Calculations on CuPt-ordered InGaAs$_{2}$ (R3m) with PBEsol yield an a-axis length of 4.155 Å and a unit-cell edge length c of 20.43 Å.
With MACE-MPA-0 (machine-learned potential), we obtain for a CrB-type ZrNi(010) slab (9.9 Å thick film) a specific surface energy of 1.44 J m-2.
With r²SCAN+D3(BJ), we obtain for Zr$_\text{Y}$ in YSc$_{4}$N$_{5}$ (I4/mmm) (substituted fraction x = 1/5) a density of states within about 0.4 eV of the Fermi energy of 0.071 states/eV per atom.
With PBEsol, we obtain for V$_\text{Si}^{0}$ (site 1 of 2) in TaSi$_{2}$ (P3$_{2}$12) (27-atom host supercell) a density of states within about 0.4 eV of the Fermi energy of 0.303 states/eV per atom.
Calculations on Ta$_{3}$NbC$_{4}$ (R$\bar{3}$m) with PBE yield an a-axis length of 3.167 Å and a unit-cell edge length c of 31.05 Å.
With PBE, we obtain for ZrTaC2 (R-3m) an a-axis length of 3.236 Å, a unit-cell edge length c of 15.94 Å, a mass per unit volume of 10.21 g cm⁻³, an average nearest-neighbor distance of 2.272 Å and a min. internuclear distance of 2.251 Å.
Calculations on P substituting for As (site 1 of 2) in TiP-type ZrAs (P63/mmc) (6.25% P) with PBE yield a density of states within about 0.4 eV of the Fermi energy of 0.346 states/eV per atom.
Calculations on a two-dimensional crystal of ε-InSe (1L) with PBE+D3(BJ) yield an ionization energy of 6.01 eV.